Computed values

Q: What does rev-vdW-DF2 give for CaMgPF (space group P4/nmm)?
A: The bulk modulus is 59 GPa.

Task: estimate the PET-OMat-S (machine-learned potential) result for Cr2RhCu (space group P4/mmm).
Answer: bulk modulus 224 GPa

Q: What does DFT-PBEsol give for Ba2Ir2Al7Ga intermetallic (space group P2/m)?
A: The bulk modulus is 62 GPa.

Task: estimate the PET-OMat-S (machine-learned potential) result for Mo3NbCN2 (space group Imm2).
Answer: bulk modulus 300 GPa